Simulation summary

We ran r²SCAN on ThMn12-type titanium dodecaberyllide and found that its root-mean-square displacement of Ti along one axis at 298 K is 0.056 angstrom and its root-mean-square displacement of Be along one axis at 298 K is 0.075 angstrom.
When InS [R3m] is calculated with r²SCAN+rVV10, the root-mean-square displacement of In along one axis at 298 K is 0.171 angstrom and the root-mean-square displacement of S along one axis at 298 K is 0.112 angstrom.
When Cs2RbPaSe4 [P2/m] is calculated with r²SCAN+rVV10, the root-mean-square displacement of Cs along one axis at 298 K is 0.227 angstrom, the root-mean-square displacement of Rb along one axis at 298 K is 0.142 angstrom, the root-mean-square displacement of Pa along one axis at 298 K is 0.097 angstrom and the root-mean-square displacement of Se along one axis at 298 K is 0.121 angstrom.
We ran r²SCAN on ordered CuIn0.5Ga0.5O2 [P-3m1] and found that its root-mean-square displacement of Cu along one axis at 298 K is 0.111 angstrom, its root-mean-square displacement of In along one axis at 298 K is 0.073 angstrom, its root-mean-square displacement of Ga along one axis at 298 K is 0.073 angstrom and its root-mean-square displacement of O along one axis at 298 K is 0.078 angstrom.
When Ta4Co2N [Fd-3m] is calculated with r²SCAN, the root-mean-square displacement of Ta along one axis at 298 K is 0.054 angstrom, the root-mean-square displacement of Co along one axis at 298 K is 0.068 angstrom and the root-mean-square displacement of N along one axis at 298 K is 0.059 angstrom.
When aluminium antimonate (AlSbO4) [I4_1md] is calculated with r²SCAN, the root-mean-square displacement of Al along one axis at 298 K is 0.058 angstrom, the root-mean-square displacement of Sb along one axis at 298 K is 0.047 angstrom and the root-mean-square displacement of O along one axis at 298 K is 0.065 angstrom.
When DyRh4B4 [P4_2/nmc] is calculated with r²SCAN, the root-mean-square displacement of Dy along one axis at 298 K is 0.075 angstrom, the root-mean-square displacement of Rh along one axis at 298 K is 0.067 angstrom and the root-mean-square displacement of B along one axis at 298 K is 0.083 angstrom.
When BaMgS2 [Pmmn] is calculated with r²SCAN+rVV10, the root-mean-square displacement of Ba along one axis at 298 K is 0.103 angstrom, the root-mean-square displacement of Mg along one axis at 298 K is 0.096 angstrom and the root-mean-square displacement of S along one axis at 298 K is 0.100 angstrom.
We ran r²SCAN+U+rVV10 on chromous bromide (CrBr2) [C2/m] and found that its root-mean-square displacement of Cr along one axis at 298 K is 0.142 angstrom and its root-mean-square displacement of Br along one axis at 298 K is 0.138 angstrom.
We ran r²SCAN on Ni8Ge [I4/mmm] and found that its root-mean-square displacement of Ni along one axis at 298 K is 0.067 angstrom and its root-mean-square displacement of Ge along one axis at 298 K is 0.069 angstrom.
When CaB2S4 [Pbcn] is calculated with r²SCAN, the root-mean-square displacement of Ca along one axis at 298 K is 0.149 angstrom, the root-mean-square displacement of B along one axis at 298 K is 0.120 angstrom and the root-mean-square displacement of S along one axis at 298 K is 0.136 angstrom.
When K6CdTe4 [P6_3mc] is calculated with r²SCAN+rVV10, the root-mean-square displacement of K along one axis at 298 K is 0.187 angstrom, the root-mean-square displacement of Cd along one axis at 298 K is 0.150 angstrom and the root-mean-square displacement of Te along one axis at 298 K is 0.157 angstrom.
We ran r²SCAN on dicalcium ruthenate (Ca2RuO4) [Pbca] and found that its root-mean-square displacement of Ca along one axis at 298 K is 0.085 angstrom, its root-mean-square displacement of Ru along one axis at 298 K is 0.063 angstrom and its root-mean-square displacement of O along one axis at 298 K is 0.086 angstrom.
We ran r²SCAN+rVV10 on SnGeS3 [P21/c] and found that its root-mean-square displacement of Sn along one axis at 298 K is 0.146 angstrom, its root-mean-square displacement of Ge along one axis at 298 K is 0.108 angstrom and its root-mean-square displacement of S along one axis at 298 K is 0.126 angstrom.
We ran r²SCAN on B2 nickel monosilicide and found that its root-mean-square displacement of Ni along one axis at 298 K is 0.112 angstrom and its root-mean-square displacement of Si along one axis at 298 K is 0.099 angstrom.
When Ag2Mn2GeS6 [C2/m] is calculated with r²SCAN, the root-mean-square displacement of Ag along one axis at 298 K is 0.198 angstrom, the root-mean-square displacement of Mn along one axis at 298 K is 0.106 angstrom, the root-mean-square displacement of Ge along one axis at 298 K is 0.099 angstrom and the root-mean-square displacement of S along one axis at 298 K is 0.099 angstrom.
When ScCoAl5 [P4/mmm] is calculated with r²SCAN, the root-mean-square displacement of Sc along one axis at 298 K is 0.065 angstrom, the root-mean-square displacement of Co along one axis at 298 K is 0.063 angstrom and the root-mean-square displacement of Al along one axis at 298 K is 0.077 angstrom.
When Cs6K3GaSb4 [P6_3/mmc] is calculated with r²SCAN+rVV10, the root-mean-square displacement of Cs along one axis at 298 K is 0.175 angstrom, the root-mean-square displacement of K along one axis at 298 K is 0.170 angstrom, the root-mean-square displacement of Ga along one axis at 298 K is 0.132 angstrom and the root-mean-square displacement of Sb along one axis at 298 K is 0.143 angstrom.
When V3Te2 [I4/mmm] is calculated with r²SCAN+rVV10, the root-mean-square displacement of V along one axis at 298 K is 0.090 angstrom and the root-mean-square displacement of Te along one axis at 298 K is 0.092 angstrom.
We ran r²SCAN on Ba2PbB6O12 [R-3c] and found that its root-mean-square displacement of Ba along one axis at 298 K is 0.114 angstrom, its root-mean-square displacement of Pb along one axis at 298 K is 0.112 angstrom, its root-mean-square displacement of B along one axis at 298 K is 0.115 angstrom and its root-mean-square displacement of O along one axis at 298 K is 0.134 angstrom.
We ran r²SCAN on SrScO(AsO4) [C2/c] and found that its root-mean-square displacement of Sr along one axis at 298 K is 0.106 angstrom, its root-mean-square displacement of Sc along one axis at 298 K is 0.077 angstrom, its root-mean-square displacement of As along one axis at 298 K is 0.069 angstrom and its root-mean-square displacement of O along one axis at 298 K is 0.097 angstrom.
We ran r²SCAN on pyrite-type cadmium peroxide and found that its root-mean-square displacement of Cd along one axis at 298 K is 0.088 angstrom and its root-mean-square displacement of O along one axis at 298 K is 0.093 angstrom.
We ran r²SCAN+U on BiCrTiO6 [P4_2nm] and found that its root-mean-square displacement of Bi along one axis at 298 K is 0.058 angstrom, its root-mean-square displacement of Cr along one axis at 298 K is 0.056 angstrom, its root-mean-square displacement of Ti along one axis at 298 K is 0.066 angstrom and its root-mean-square displacement of O along one axis at 298 K is 0.075 angstrom.
When NiIn2GeO6 [R3] is calculated with r²SCAN+U, the root-mean-square displacement of Ni along one axis at 298 K is 0.066 angstrom, the root-mean-square displacement of In along one axis at 298 K is 0.063 angstrom, the root-mean-square displacement of Ge along one axis at 298 K is 0.057 angstrom and the root-mean-square displacement of O along one axis at 298 K is 0.070 angstrom.
We ran r²SCAN+U on NiNb2O6 [Pbcn] and found that its root-mean-square displacement of Ni along one axis at 298 K is 0.068 angstrom, its root-mean-square displacement of Nb along one axis at 298 K is 0.060 angstrom and its root-mean-square displacement of O along one axis at 298 K is 0.075 angstrom.
We ran r²SCAN on YAgHfS4 [Imma] and found that its root-mean-square displacement of Ag along one axis at 298 K is 0.132 angstrom, its root-mean-square displacement of Y along one axis at 298 K is 0.106 angstrom, its root-mean-square displacement of Hf along one axis at 298 K is 0.094 angstrom and its root-mean-square displacement of S along one axis at 298 K is 0.097 angstrom.
When RbLiZn2O3 [P42/mnm] is calculated with r²SCAN, the root-mean-square displacement of Rb along one axis at 298 K is 0.113 angstrom, the root-mean-square displacement of Li along one axis at 298 K is 0.100 angstrom, the root-mean-square displacement of Zn along one axis at 298 K is 0.085 angstrom and the root-mean-square displacement of O along one axis at 298 K is 0.089 angstrom.
When dysprosium sesquioxide (Dy2O3) [Ia-3] is calculated with r²SCAN, the root-mean-square displacement of Dy along one axis at 298 K is 0.062 angstrom and the root-mean-square displacement of O along one axis at 298 K is 0.074 angstrom.
We ran r²SCAN on BaGe(BO3)2 [R-3] and found that its root-mean-square displacement of Ba along one axis at 298 K is 0.089 angstrom, its root-mean-square displacement of Ge along one axis at 298 K is 0.066 angstrom, its root-mean-square displacement of B along one axis at 298 K is 0.073 angstrom and its root-mean-square displacement of O along one axis at 298 K is 0.088 angstrom.
We ran r²SCAN on Ca2VN3 [C2/c] and found that its root-mean-square displacement of Ca along one axis at 298 K is 0.087 angstrom, its root-mean-square displacement of V along one axis at 298 K is 0.063 angstrom and its root-mean-square displacement of N along one axis at 298 K is 0.091 angstrom.
When BaCuAsS4 [I-4] is calculated with r²SCAN+rVV10, the root-mean-square displacement of Ba along one axis at 298 K is 0.133 angstrom, the root-mean-square displacement of Cu along one axis at 298 K is 0.138 angstrom, the root-mean-square displacement of As along one axis at 298 K is 0.116 angstrom and the root-mean-square displacement of S along one axis at 298 K is 0.148 angstrom.
We ran r²SCAN+U on K2MnNb6Cl18 [R-3] and found that its root-mean-square displacement of K along one axis at 298 K is 0.222 angstrom, its root-mean-square displacement of Mn along one axis at 298 K is 0.113 angstrom, its root-mean-square displacement of Nb along one axis at 298 K is 0.088 angstrom and its root-mean-square displacement of Cl along one axis at 298 K is 0.118 angstrom.